compound	space group	system	theory	remark	bulk modulus B0 [GPa]	experiment
alpha-quartz silicon(IV) oxide	-	-	Vashishta (force field)	-	38	bulk modulus 38 GPa (α-quartz)
intermetallic Mn3Co4Ni	Amm2, orthorhombic	-	MEAM (force field)	-	179	-
HfTiNb2N4	P2/m	-	PET-OMat-S (machine-learned potential)	-	278	-
intermetallic Ca3In3CdPb	R-3m, rhombohedral	-	MACE-MPA-0 (machine-learned potential)	-	29	-
gold bismuth sulfide Au2BiS3	P21/c, monoclinic	-	PET-OMat-S (machine-learned potential)	-	30	-
intermetallic Ni3Pd	R-3m, rhombohedral	-	EAM (force field)	-	152	-
SnSi4C5	P3m1	-	GFN1-xTB (tight binding)	-	199	-
titanium chromium aluminum carbide Ti3Cr3Al2C4	P3m1, trigonal	-	PET-OMat-S (machine-learned potential)	-	166	-
zinc tin diarsenide	P-4m2, tetragonal	-	DFT-LDA	-	65	-
Cu3Au-type Nb3Si	-	-	SevenNet-l3i5 (machine-learned potential)	doubtful: the cell is unstable against strain in DFT	179	-
RuIr2NbO8	Cmmm	-	MACE-MPA-0 (machine-learned potential)	-	238	-
face-centered cubic iridium	-	-	DFT-LDA	-	407	bulk modulus 360 GPa (fcc, powder, 298 K, XRD compression EoS fit)
yttrium scandium aluminum nitride Y2Sc5AlN8	P4/mmm, tetragonal	-	r²SCAN	-	200	-
intermetallic CeRhCd2In3	P-4m2, tetragonal	-	PET-OMat-S (machine-learned potential)	-	65	-
In2NAs	P-4m2, tetragonal	-	r²SCAN	-	86	-
yttrium scandium aluminum nitride YSc2AlN4	P2/m, monoclinic	-	r²SCAN	-	201	-
Mn2NiPdSb2	R3m	-	PET-OMat-S (machine-learned potential)	-	106	-
zinc fluorozirconate	Fm-3m, cubic	-	MACE-MPA-0 (machine-learned potential)	-	78	-
Mg2PBr	R3m, rhombohedral	-	vdW-DF-cx	-	29	-
lithium tantalum niobium oxide Li2TaNbO6	P4/m, tetragonal	-	GGA-PBE	-	147	-
intermetallic MoPb2	P6222, hexagonal	-	r²SCAN	-	99	-
K2BaGeO4	I-4, tetragonal	-	GGA-PBEsol	-	40	-
Zn2SO4	P2/c, monoclinic	-	PBE+D3(BJ)	-	52	-
Al2O3	R-3	-	CHGNet 0.3.0 (machine-learned potential)	-	164	Al2O3 (corundum, R-3c): bulk modulus 253 GPa (isothermal, ruby, powder XRD)
hafnium platinum silicide HfPtSi	F-43m, cubic	-	DFT-LDA	-	183	-
In4TeSeS2	P3m1	-	SevenNet-l3i5+D3(BJ) (machine-learned potential)	-	28	-
indium aluminum gallium oxide In2AlGaO6	R3, rhombohedral	-	GGA-PBE	-	162	-
PtSi	Fm-3m	-	GGA-PBE	-	165	-
bcc elemental iron	-	-	GGA-PBEsol	-	226	bulk modulus 160 GPa (bcc)
zirconium titanium arsenide ZrTiAs2	P3m1, trigonal	P3m1 chemical order, 32% hetero-pairs	PET-OMat-S (machine-learned potential)	-	116	-
2H-gallium monoarsenide	-	-	r²SCAN	-	73	GaAs (cubic, F-43m): bulk modulus 75 GPa
molybdenum platinum sulfide MoPtS4	P-6m2, hexagonal	-	rVV10	-	48	-